Calculated properties

HfSnO4 (Cmmm) | DFT (r2SCAN) | electronic dielectric constant used for the polaron calculation: 4.18 | static relative permittivity εs entering the polaron model: 16.4 | mode-averaged longitudinal polar-optical phonon energy: 76 meV
SrLa2Se4 (I-42d, no. 122) | perturbation theory for the dielectric response (r2SCAN) | electronic dielectric constant used for the polaron calculation: 7.43
SrZn2O3 (Immm, no. 71) | DFT (r2SCAN) | electronic dielectric constant used for the polaron calculation: 4.15 | static relative permittivity εs entering the polaron model: 21.4
TlAgS (Pnma, no. 62) | perturbation theory for the dielectric response (r2SCAN) | electronic dielectric constant used for the polaron calculation: 11.84